A neutral native barium interstitial in Ba4SrSn3O12 [Im-3m, No. 229] (supercell size: 40 atoms, reference: pure elements) was studied in MS-B86bl (remark: doubtful: it includes the strain energy of another functional's geometry), where its formation enthalpy equals 0.64 eV. A neutral nickel vacancy (site 1 of 3) in VNi7 [P-6m2, No. 187] (24-site supercell, μ_Ni at the Ni-rich limit) was studied in optB86b-vdW (remark: doubtful: it includes the strain energy of another functional's geometry), where its formation enthalpy equals 1.49 eV. A neutral aluminum antisite on the gallium site (next to 1 Al and 1 Ga) in La3Ga3Al [P-1, No. 2] (supercell size: 28 atoms, reference: pure elements) was studied in LDA (remark: doubtful: it includes the strain energy of another functional's geometry), where its formation enthalpy equals 0.48 eV. Within HSE06, a neutral Zr-on-Ge antisite in Zr2Cu2GeSiSb2 [P-4m2] (32-atom cell, from the pure elements) (remark: doubtful: it includes the strain energy of another functional's geometry) is found to have a formation enthalpy of 2.34 eV.